With r2SCAN-D4//ωB97X-D3(BJ), we obtain for the gas-phase dissociative ionization e⁻ + nBuSH → nBu + SH⁺ + 2 e⁻ (parent molecule: 1-butanethiol) (remark: not checked against measurements) a 0 K thermochemical limit for the reaction of 13.27 eV.

Calculations on Cl interstitial in amorphous In-Ga-Zn-O (In:Ga:Zn = 2:2:1) (where at net charge -1 it sits as a chloride ion forming a 2.30 Å Cl–Ga bond plus 2.64 Å and 2.80 Å Cl–In bonds, electron chemical potential at the CBM, referred to (1/2)Cl2) with HSE (remark: a learned potential made the glass; not checked against measurements; one site in one model) yield a defect formation energy, q = -1 of -0.84 eV.

With LAK, we obtain for interstitial O in a heterostructure of amorphous ZrO2 between TiN(001) electrodes (within the electrode, d = 3.2 Å from interface 1, 8.6×10¹³ cm^-2) (remark: one site in one model; not checked against measurements) a ΔEf at the gate-electrode Fermi level, O2 molecules as reference of 1.96 eV.

Calculations on the reaction Si2H6(g) → SiH3* + SiH3* (dissociative adsorption) at the two atoms of one dimer (bare Si and bare Si) on H-terminated Si(001)-(2×1) apart from the reaction site, with one Ge atom in the nearest equivalent top-layer site not bonded to the reaction site (2.36 nm² supercell) with HSE06-D3(BJ)//r2SCAN+rVV10 with a ωB97M-V cluster correction (remark: r2SCAN+rVV10 missed its lab check on barriers) yield a ΔE‡ (from the adsorbed state) of 0.39 eV, a ΔE‡ measured from the infinitely separated reactants of -0.14 eV, a reverse activation energy of 2.65 eV and an Ea,overall (largest energy increase from any state to a later one) of 0.39 eV.

With r2SCAN+rVV10, we obtain for the reaction Ru(acac)2(CO)2 → Ru(acac)(CO)2* + acac* (Ru(acac)2(CO)2 = bis(acetylacetonato)dicarbonylruthenium) on bare W(110) (1.48 nm² cell) (remark: crowded by its periodic images; the saddle covers only part of the step) a Bader charge of the reacting W atom at the transition state of 0.48 e and a Bader charge of the reacting Ru atom at the transition state of 0.59 e.

With r2SCAN+rVV10, we obtain for Sc/Nb-codoped HfO2 in the antipolar Pbca phase, 3.12 cation% Sc and 3.12 cation% Nb (fully relaxed Hf30ScNbO64 supercell, one special quasi-random structure) a volume per cation site of 32.78 Å3.

With transition-state theory on rev-vdW-DF2//r2SCAN+rVV10, we obtain for HfCl4 adsorbed on a full inhibitor layer of methanesulfonic acid (bound by MeSO3H → CH3SO3* + ½ H2; 5.7 per nm²), less one molecule per cell, on bare Ru(0001) (1.57 nm² cell, gas at 10 Pa) (remark: not checked against measurements; a better pose may have been missed; the inhibitors move aside, over an unknown barrier; with estimated vibrations) a log10 of the equilibrium fractional coverage of the molecular (non-dissociated) precursor state at 250 °C, ignoring its reactions of -0.9.

With r2SCAN on rescaled PBEsol geometries, we obtain for a freestanding 0.74 nm (11-20) film of Co (P6_3/mmc) (d = 6 ML, current parallel to [0001], T = 300 K) (remark: not checked against measurements) a ballistic Landauer conductance per width of 10.4 G₀/nm, a ballistic conductance per unit cross-sectional area of 1.08 ×10¹⁵ S/m², a ballistic conductance per unit area relative to bulk of 0.792, an electrical conductivity normalized to the bulk value for the same constant relaxation time of 0.909 and a ratio of majority-spin to total ballistic conductance of 50 %.

With r²SCAN, we obtain for Al on the Si site at the (112)[1-10] symmetric tilt grain boundary in C11b MoSi2 (replacing silicon 2.8 Å from the grain-boundary plane, one solute atom for every 0.82 nm²) (remark: not checked against measurements) an E_seg relative to a substitutional site in bulk MoSi2 (negative if bound) of -0.10 eV.

Calculations on the gas-phase dissociative electron attachment e⁻ + MgEt(NH2) → Mg(NH2) + C2H5⁻ with B2GP-PLYP-D3(BJ)//ωB97X-D3(BJ) (remark: not checked against measurements) yield a 0 K thermochemical limit for the reaction of 2.69 eV.

With DD-RSH-CAM, we obtain for the point defect Cr_Al in ScAl7N8 (Cm) (ordered alloy, Wyckoff position 2a, coordinated by 4 N at an average distance of 1.91 Å) (remark: less sure for a partly filled d or f shell; a charge may not be stable; this method missed its lab check) an ε(2+/1+) − Ev of 0.22 eV and an Ec − ε(2+/1+) of 5.79 eV.

Calculations on a nearest-neighbor N_Si–Au_Si pair in diamond cubic Si (charge +1, spin 1/2, about C1 symmetry, nucleus: N with 3 Si at 1.85 to 1.86 Å, part of the defect, 4.39 Å from the atom with the most spin) with PBEsol on HSE06 geometries yield a ¹⁴N isotropic hyperfine coupling constant of 0.13 MHz, a ¹⁴N anisotropic hyperfine constant b (A∥ = a + 2b) of 0.42 MHz, a ¹⁴N nuclear quadrupole coupling constant of -2.70 MHz and a net spin within the atom's Voronoi cell of 0.009 electrons.

Calculations on an O atom (bonded to 1 In and 2 Ga; 3.15 Å from the defect) at an O vacancy holding two H (charge +2; as one H on metal and a hydroxyl; the missing O was bonded to 2 In and 1 Ga; nearest metals Ga at 1.9 Å, In at 2.1 Å, In at 2.2 Å, Ga at 3.2 Å and Ga at 3.2 Å) in amorphous multicomponent oxide with In, Ga and Zn cations in a mole ratio of 1:3:2 with r²SCAN (remark: such values missed their lab check; a learned potential made the glass) yield an oxygen-17 quadrupolar coupling C_Q of 5.55 MHz and a quadrupolar asymmetry parameter ηQ of 0.10.

Calculations on the gas-phase dissociative electron attachment e⁻ + InMe2(SH) → InMe2 + SH⁻ with CCSD(T)//ωB97X-D3(BJ) (remark: not checked against measurements) yield a 0 K thermochemical limit for the reaction of 1.17 eV.

With r2SCAN+rVV10, we obtain for the band of the symmetric C-H stretch of CH3 bonded to Si (one mode per cell) at the reacting site after the step O-H* + SiMe2(NMe2)2 → O-SiMe(NMe2)2* + CH4 on α-cristobalite SiO2(101) with 4.9 single silanols per nm² (1.6 nm² cell) (remark: not checked against measurements; the product may have lower forms) an IR intensity per cell with the field normal to the surface of 1.2 km/mol.

With r2SCAN+rVV10, we obtain for a Pca2_1 ZrO2 (111) slab in vacuum (5 cation layers) (P ∥ c, 3 NH3(ads) per face, 46 Å² cell) (remark: not checked against measurements) a mid-film polar off-centering as a proportion of bulk, measured along the bulk off-centering direction of 80 %, a mid-film cation–anion polar displacement (in-plane magnitude) of 0.231 Å and a u_cation − u_anion at the slab center, projected on the normal pointing to the positive face of 0.074 Å.

Calculations on the reaction Ir(EtCp)(cod)* → Ir(cyclo[C(CHCH3)CHCHCHCH])(cod)* + H* on Ir(111) precovered with 5.6 NH per nm² (1.61 nm² cell, cod: 1,5-cyclooctadiene) with harmonic transition-state theory on optB88-vdW//rev-vdW-DF2 (remark: the same calculation in rev-vdW-DF2 missed its lab check on clean surfaces' barriers; the layer has a lower arrangement that the search missed; the layer rearranges into a lower form than its reference; the search may have missed a lower arrangement of the layer; may be too fast, as any rise to the separated fragments isn't counted) yield a base-10 logarithm of the forward reaction rate constant in s⁻¹ at 200 °C of -1.4, a base-10 logarithm of the forward reaction rate constant in s⁻¹ at 300 °C of 1.2, a base-10 logarithm of the forward reaction rate constant in s⁻¹ at 400 °C of 3.0 and a log10 of the probability of reaction per impinging gas molecule at 300 °C, provided the layer does not block it of -5.8.

Calculations on a pair of neutral Ne and Ba atoms in vacuum (lowest electronic state found, classical scattering, repulsive part of the potential, vs. center-of-mass energy) with scalar-relativistic MP2 (remark: not checked against measurements) yield a transport cross section at 100 eV of 3.60 Å², a transport cross section at 300 eV of 2.14 Å² and a transport cross section at 1000 eV of 1.07 Å².

With r²SCAN, we obtain for the point defect Fe_Ga in InGaZnO4 (P2/m) (ordered cation distribution, stable (not metastable) configuration for each charge state) (remark: not checked against measurements) an ε(1+/0) − Ev of 0.40 eV, a rate of change with pressure of ET − EV for the (+1/0) level of 3 meV/GPa and a d[EC − ε(+1/0)]/dP of 16 meV/GPa.

With r2SCAN+rVV10, we obtain for a Si atom (bonded to H and 3 C) of intact adsorbed SiHMe3 on clean TiN(100) (0.86 nm⁻² coverage) a bond distance R(Si–H) of 1.50 Å, a bond distance R(Si–C) of 1.87 Å and a Δz above the uppermost heavy atom of the adsorbate-free surface of 3.1 Å.

With PBE0-D3(BJ) on r2SCAN+rVV10 geometries, we obtain for the reaction Si-O + HF → Si-F + H-O of one molecule with one Si-O bond in amorphous SiO2 with one OH group per six Si atoms (Si36O75H6 model) (site selected as typical, Si–O distance 1.61 Å, first shell of 4 O for the attacked Si and 2 Si for the leaving O, Si–O–Si = 156°) (remark: the same calculation in r2SCAN+rVV10 missed its lab check on reaction energies; the glass is a bond-switching model; the attacked bond doesn't fully break) a reaction energy ΔE referenced to the isolated molecule and the bare glass, negative if favorable of 0.14 eV.

Calculations on CoAl-on-CoAl(110) thermal ALD (Al/Co-terminated starting surface, Co(CO)3(NO) pulse then AlH(CH3)2 pulse) (doses: 10 Pa for 2 s then 100 Pa for 10 s, with 5 s purges) with a mean-field microkinetic model on optB88-vdW//rev-vdW-DF2 (worse than guessing on published processes) (remark: this model missed its lab check; growth from the precursor alone may be false; the model has no sink for the precursor's carbon, so any that stays limits growth; saturation is unsure, as dense layers rebuild the surface; the cycles deposit an excess of the co-reactant's metal, with solid C favoured; the co-reactant alone keeps depositing its own metal) yield a net Al deposition per ALD cycle at 400 °C of 340 atoms/nm² and a net Co deposition per ALD cycle at 400 °C of 0.021 atoms/nm².

With DD-RSH-CAM, we obtain for the point defect Bi_Si in beta-Si3N4 (remark: spin-orbit coupling matters here, and is left out; a charge may not be stable; an unsure finite-size correction; the carriers may be the host's own; this method missed its lab check) an ε(3-/5-) − Ev of 6.61 eV and an Ec − ε(3-/5-) of 0.27 eV.

Calculations on thermal ALD of IrSi on Si-terminated IrSi(011) (axes b < a < c) from Ir(EtCp)(cod), then SiHCl3, then H2 (doses: 10 Pa for 2 s then 100 Pa for 10 s then 100 Pa for 10 s, with 5 s purges, cod: 1,5-cyclooctadiene) with a mean-field microkinetic model on rev-vdW-DF2 (worse than guessing on published processes) (remark: this model missed its lab check; growth from the precursor alone may be false; the model has no sink for the precursor's carbon, so any that stays limits growth; some by-products' volatility is assumed; no growth of IrSi, with solid SiC favoured; that may be false, as this functional puts deposition too far uphill) yield a net Ir deposition per ALD cycle at 300 °C of 0.00 atoms/nm² and a net Si deposition per ALD cycle at 300 °C of 0.00 atoms/nm².

With ωB97M-V//ωB97X-D3(BJ), we obtain for gaseous CrMe (name: methylchromium) a Cr 4s contribution to the orbital from which the electron is removed in vertical ionisation of 56 %, a Cr 3d contribution to the orbital from which the electron is removed in vertical ionisation of 32 %, a C 2p contribution to the orbital from which the electron is removed in vertical ionisation of 8 % and a r_rms of the orbital vacated on vertical ionisation of 1.6 Å.

Calculations on sphalerite-structure GaN:B (8.33 at.% of cations) (fully relaxed Ga44B4N48 supercell, one special quasi-random structure) with LDA (remark: not checked against measurements) yield a ΔE vs. wurtzite (B4) of 8.7 meV per formula unit.

With r2SCAN+rVV10 on rescaled rev-vdW-DF2 geometries, we obtain for Ge in place of one Ni atom in the top plane of the ferromagnetic Ni(111) surface (remark: the same calculation in rev-vdW-DF2 missed its lab check on pure metals) a substitution energy of Ge for Ni relative to solid Ge and ferromagnetic bulk Ni of -1.54 eV and a ΔE_seg (this site minus the equivalent site at 4.0 Å depth) of -0.74 eV.

With r2SCAN+rVV10, we obtain for polar orthorhombic ZrO2 (space group 29) with cation-site Gd at 6.25% and compensating O vacancies on 1.56% of the O sublattice (ε = -2% (biaxial), (111) film, Zr30Gd2O63 SQS supercell, uniform P reversal, spacer and polar layers trading places) (remark: the polar phase is strongly distorted; 4f levels left out) a volume per cation site at the transition state of 33.85 Å3 and a calculated band gap Eg (at the transition state) of 4.35 eV.

With r2SCAN+rVV10, we obtain for vacancy-compensated Co-doped ZrO2 (monoclinic, P21/c) with 3.12% Co on cation sites and 1.56% vacancies on O sites (fully relaxed Zr31CoO63 supercell, one special quasi-random structure) (remark: not checked against measurements) a ΔE vs. Pca2_1 of -36.1 meV per formula unit.

With HSE06 on r2SCAN geometries, we obtain for a Zn atom (bonded to 5 O at 1.96 to 2.31 Å) in amorphous multicomponent oxide with In, Ga and Zn cations in a mole ratio of 2:1:1 (pristine structure from quench run 7) (remark: such values missed their lab check; a learned potential made the glass) a nuclear quadrupole coupling constant C_Q of ⁶⁷Zn of -21.9 MHz.

Calculations on zirconium-doped wurtzite AlN (6.25% of the cation sites) with 2.08% compensating cation vacancies ((0001) film, equibiaxial strain +3%, one SQS realization, cell contents Al44Zr3N48) with LDA (remark: the same calculation in r2SCAN+rVV10 missed its lab check) yield a high-frequency relative permittivity ε∞ perpendicular to c of 4.83 and an optical dielectric constant along the c-axis of 5.07.

Calculations on the encounter complex of MoBr4 and Si2H6 en route to the oxidative-addition product Mo(SiH3)2Br4 in the gas phase (spin multiplicity 3) with ωB97M-V//ωB97X-D3(BJ) (remark: not checked against measurements) yield a relative enthalpy at 298 K (vs. separated reactants) of -11.2 kJ/mol.